Calculated properties

[PBE+U] MnS (space group R-3m): largest spin moment on one atom = 4.457 μB [measured: MnS (α, Fm-3m): ordered moment 5 μB (for Mn, low temperature, neutron diffraction)]